First-principles data

Within B3LYP, BeCd<sub>7</sub>SnSi<sub>7</sub>As<sub>12</sub>P<sub>4</sub> [P1] is found to have a crystal density of 4.60 g/cm^3 and an E<sub>compound</sub> − E<sub>competing</sub> phases of 39 meV atom⁻¹.